Calculated properties

At the r²SCAN+rVV10 on r²SCAN geometries level, decohesion at a (111) layer of cadmium atoms substituting for copper in cubic copper (Cu) in Fm-3m, no. 225 (4.52 Cd per nm² or 1 per 4 primitive cells of the plane, neutral cell, cut between atomic planes 2.06 Å apart) (remark: the same calculation in r2SCAN missed its lab check) shows a change in relaxed work of separation per Cd atom (bulk-to-surface segregation energy, negative if embrittling) of -1.08 eV and a relative change in relaxed W_sep vs. the pure crystal of -20.9 %.